Simulation summary

Crystal & System & Theory & Remark & ΔEB(O 1s, initial state) with respect to the pristine-film O average [eV] & O 1s binding energy shift without final-state effects, relative to the same atom in the absence of the defect [eV] \\
\hline
a-InGaZnO4 obtained at a quenching rate of 3 K ps⁻¹ & O atom (bonded to 1 In and 3 Zn; 2.66 Å from the defect) at interstitial H (charge -1; as H on metal; nearest metals Zn at 1.6 Å, Zn at 1.8 Å, Ga at 2.8 Å, Ga at 3.0 Å and In at 3.1 Å) & DFT-r2SCAN & not checked against measurements; a learned potential made the glass; usually not the lowest form at this charge; without the cell's charged background, about 0.2 eV higher per unit of positive charge; with the core hole its sign may differ & -0.21 & -0.44 \\